First-principles data

ordered Ga0.6Al0.4P(11-20) in R3m (7.8 Å film) was studied in PBE, where its surface energy per unit area equals 0.80 J m-2.
Within PBEsol, CoMnSb4(110) in P2/m (8.6 Å film) is found to have a surface energy per unit area of 0.88 J m-2.
Within EAM (force field), the (100) surface of TiAl in P4/nmm (7.0 Å film) is found to have a surface energy per unit area of 1.35 J m-2.
Within PET-MAD-S 1.6 (machine-learned potential), the (010) surface of TiW5 in Cmmm (13.5 Å film) is found to have a surface energy per unit area of 3.49 J m-2.
Within PBEsol, the (100) surface of TiIrO4 in Cmmm (9.6 Å film) is found to have a surface energy per unit area of 1.52 J m-2.
Within r2SCAN, Cd2PCl(11-20) in R3m (6.5 Å film) is found to have a surface energy per unit area of 0.29 J m-2.
Mo2W2Nb(010) in Fmmm (4.5 Å film) was studied in PBEsol, where its surface energy per unit area equals 3.06 J m-2.
Al2GaYN4(010) in C2/m (4.6 Å film) was studied in PBEsol, where its surface energy per unit area equals 2.47 J m-2.